Calculated properties

Crystal, System, Theory, Remark, log10(k/s⁻¹) from the adsorbed state at 400 °C
"methylated amorphous SiO2 (a model of SiOCH), with 2.8 Si-CH3 and 1.4 OH per nm²", "reaction O-[C4H12NSi]* + MoO2Cl2 → O-MoOCl2(O[C4H12NSi])* at a full inhibitor layer of bis(dimethylamino)dimethylsilane (bound by SiMe2(NMe2)2 + H* → SiC4H12N* + C2H7N; 0.7 per nm²), 1.45 nm² cell, gas at 10 Pa", transition-state theory on rev-vdW-DF2//r²SCAN+rVV10, "not checked against measurements; from a constrained structure, not a true saddle; one patch of a glass that a learned potential made; the slab may have a lower form; with estimated vibrations", -0.3